First-principles data

At the HSE06 level, a Nb dopant on a Ti site (next to 3 C) in Ti5Al2C2N (R-3m) (1/20 substitution) shows a substitutional energy of 0.34 eV.
According to r2SCAN, a Sn dopant on a Si site (4-fold site) in Ca2CuZn4Si3 (C222) (1/9 substitution) has a substitutional energy of -0.11 eV.
According to MACE-MPA-0 (machine-learned potential), a Pb dopant on a Bi site (3-fold site) in Bi4As3 (R-3m) (1/16 substitution) has a substitutional energy of -0.12 eV.
According to PBEsol, Cd substituting for Ga in CuGaSiSe4 (I-4) (1 in 5) has a substitutional energy of 0.90 eV.
At the MACE-MPA-0+D3(BJ) (machine-learned potential) level, a Ga dopant on a Zn site in CdSnZnO3 (P21/m) (1/4 substitution) shows a substitutional energy of -0.90 eV.
At the MACE-MPA-0+D3(BJ) (machine-learned potential) level, a Ca dopant on a Na site (site 1 of 2) in Na2InRhO4 (P2/m) (1/8 substitution) shows a substitutional energy of -1.86 eV.
At the OFR2 level, Ta substituting for Mo (site 4 of 4) in Mo4Ge3Si5 (P4mm) (1 in 16) (remark: doubtful: it includes the strain energy of another functional's geometry) shows a substitutional energy of 0.20 eV.
According to LDA, Zr substituting for Hg in HgTe (P3221) (1 in 12) (remark: doubtful: it includes the strain energy of another functional's geometry) has a substitutional energy of -1.06 eV.